First-principles data

Mg<sub>3</sub>PtGa<sub>3</sub>Ge<sub>2</sub> (10-10) surface (#189), 11.7-Å-thick slab by DFT (PBEsol) -> surface energy γ 0.84 J m-2
TiRu<sub>3</sub>P<sub>2</sub> (#26) by DFT (r2SCAN) -> unit-cell parameter a 3.750 angstrom, unit-cell edge length b 6.813 angstrom, unit-cell edge length c 6.289 angstrom, D<sub>calc</sub> 8.537 g/cm3, mean distance to the closest neighbouring atom 2.339 angstrom, min. internuclear distance 2.231 angstrom
NaO<sub>3</sub> (010) surface (#44), 13.5-Å-thick slab by HSE03 -> density of states within about 0.2 eV of the Fermi energy 0.259 states/eV per atom
InAl<sub>5</sub>P<sub>2</sub>As<sub>4</sub> (#156), V<sub>P</sub><sup>0</sup> center (site 2 of 2), 48-atom supercell by hybrid DFT (HSE06) (remark: doubtful) -> net magnetic moment of the simulation cell (spin only) 0.500 Bohr magnetons, largest local spin magnetic moment μ<sub>spin</sub> 0.036 Bohr magnetons
ordered SrTe<sub>0.5</sub>S<sub>0.5</sub> (#123) by MACE-MPA-0 (machine-learned potential) -> energy of mixing ΔE<sub>mix</sub> (reference states: SrTe and SrS, both in space group Fm-3m) 91.95 meV per atom
Zr2Zn2GaAl (P-6m2) by hybrid DFT (HSE06) -> computed band gap E<sub>g</sub> 0.00 eV
ZrHg (#123), Hf<sub>Zr</sub> center, 1 in every 16 substituted by hybrid DFT (HSE06) -> ΔE<sub>sub</sub> 0.28 eV
Mg<sub>4</sub>Zn<sub>3</sub> (0001) surface (#176), 6.9-Å-thick slab by DFT (r2SCAN) -> mean distance to the closest neighbouring atom 2.776 angstrom, slab thickness d between the centres of the outermost atoms 5.102 angstrom, min. internuclear distance 2.664 angstrom
CaRhIn<sub>4</sub> (#51), Sn<sub>In</sub> center (next to 2 Ca, 8 In and 2 Rh), 1 in every 16 substituted by hybrid DFT (HSE06) (remark: doubtful: it includes the strain energy of another functional's geometry) -> ΔE<sub>sub</sub> 0.05 eV
MgTi<sub>5</sub>Ni<sub>6</sub> (#12), Ag<sub>Ti</sub> center (site 2 of 3), 1 in every 10 substituted by hybrid DFT (HSE06) -> density of states within about 0.4 eV of the Fermi energy 0.551 states/eV per atom
CoPdSb2 (P-3m1) by DFT (PBEsol) -> density of states within about 0.4 eV of the Fermi energy 0.601 states/eV per atom
Pd5AgSi (P4/mmm), Au substituting for Pd (12-fold site), 1 in 20 by DFT (r2SCAN) -> ΔE<sub>sub</sub> -0.17 eV
Pd<sub>2</sub>In (010) surface (#62), 8.4-Å-thick slab by hybrid DFT (HSE06) -> computed band gap E<sub>g</sub> 0.00 eV
Sr<sub>2</sub>CdO<sub>3</sub> (#44), Hg<sub>Cd</sub> center, 1 in every 5 substituted by DFT (PBEsol) -> unit-cell parameter a 3.597 angstrom, unit-cell edge length b 14.71 angstrom, unit-cell edge length c 3.597 angstrom, average of the 6 shortest interatomic distances from the doping site 2.621 angstrom, ΔV<sub>atom</sub>/V<sub>atom</sub> 2.242 %
BaMg3 (Fm-3m), (110) surface, 16.5 Å film by vdW-DF-cx -> vacuum work function 1.36 eV
PdAuAgCu (#99) by DFT (PBEsol) -> atomic volume 14.8 Å3/atom
Sc<sub>3</sub>Ga<sub>2</sub>Al<sub>3</sub>P<sub>8</sub> (#35), V<sub>Sc</sub><sup>0</sup> center (site 2 of 2), 32-atom supercell by revTPSS (remark: doubtful: the cell, or its vacuum, may be too small for this result) -> net magnetic moment of the simulation cell (spin only) 0.999 Bohr magnetons, largest local spin magnetic moment μ<sub>spin</sub> 0.194 Bohr magnetons
tetragonal Ag2BeS4Sn (I-4) by hybrid DFT (HSE06) -> atomic volume 21.3 Å3/atom
ordered PtS<sub>1.5</sub>Se<sub>0.5</sub>, V<sub>S</sub><sup>0</sup> center (site 1 of 3) in a sheet, 36-atom supercell by DFT (PBEsol) (remark: doubtful) -> CBM depth below vacuum 4.89 eV
Mn<sub>3</sub>Pd<sub>4</sub>Zn (#139), Ga<sub>Zn</sub> center, 1 in every 4 substituted by DFT (r2SCAN) -> ΔE<sub>sub</sub> -0.24 eV
Yb<sub>5</sub>Ag<sub>3</sub> (#69), N<sub>i</sub><sup>0</sup> center, supercell size: 32 atoms, chemical potential limit: Yb-rich by PET-OMat-S (machine-learned potential) (remark: doubtful: it relaxed to a cell whose proportions differ from the given one's by over 8%) -> formation energy E<sub>f</sub> -3.52 eV
TiSi<sub>2</sub> (#153), Ni<sub>Ti</sub> center, 1 in every 9 substituted by hybrid DFT (HSE06) -> ΔE<sub>sub</sub> 1.95 eV
SbAsTe<sub>3</sub> (#62), 2D form, 1L nanosheet by sX-LDA -> valence band maximum below the vacuum level 5.13 eV
La<sub>2</sub>InGe<sub>2</sub> (#127), Pb<sub>In</sub> center, 1 in every 6 substituted by DFT (r2SCAN) -> density of states within about 0.4 eV of the Fermi energy 0.430 states/eV per atom
Ti<sub>3</sub>Ru<sub>4</sub>Al, (100)-oriented film, ≈9-Å-thick layer, film plane {110} in the underlying cubic frame, outermost Al exchanged for Ir by DFT-LDA -> computed band gap E<sub>g</sub> 0.00 eV
Mg<sub>2</sub>Rh<sub>2</sub>Si (#127) by PBEsol+DMFT -> largest persistent d-electron local moment in the paramagnet 0.020 Bohr magnetons, largest instantaneous d-electron local moment 1.047 Bohr magnetons, QP mass enhancement 1.049
YScN<sub>2</sub> (#47), V<sub>Y</sub><sup>0</sup> center (site 1 of 2), 24-atom supercell by HSEsol (remark: doubtful: the moment doesn't fit the electron count, so bands are partly filled on this k-mesh) -> computed largest E<sub>g</sub> near the Fermi energy 0.594 eV, computed electronic gap between occupied and empty levels 0.000 eV, net magnetic moment of the simulation cell (spin only) 2.494 Bohr magnetons, largest local spin magnetic moment μ<sub>spin</sub> 0.308 Bohr magnetons
PtPd<sub>5</sub>Ag<sub>4</sub> (#123), Li<sub>Pd</sub> center (site 1 of 3), 1 in every 20 substituted by DFT (r2SCAN) (remark: doubtful: a missing or small moment may come from starting with too little spin, or none) -> density of states within about 0.4 eV of the Fermi energy 0.709 states/eV per atom
SrCrF<sub>5</sub> (#15), O<sub>F</sub> center (site 3 of 3), 1 in every 20 substituted by DFT (r2SCAN) -> net magnetic moment of the simulation cell (spin only) 11 Bohr magnetons, largest local spin magnetic moment μ<sub>spin</sub> 2.518 Bohr magnetons
NiIn<sub>6</sub>Bi<sub>2</sub> (10-10) surface (#189), 6.9-Å-thick slab by DFT (r2SCAN) -> surface energy γ 0.33 J m-2
TiAg<sub>4</sub> (100) surface (#87), 16.1-Å-thick slab by vdW-DF-cx -> density of states within about 0.2 eV of the Fermi energy 0.705 states/eV per atom
MoSSe (#160), 2D form, 2-layer by r2SCAN+D3(BJ) (remark: doubtful) -> CBM depth below vacuum 3.82 eV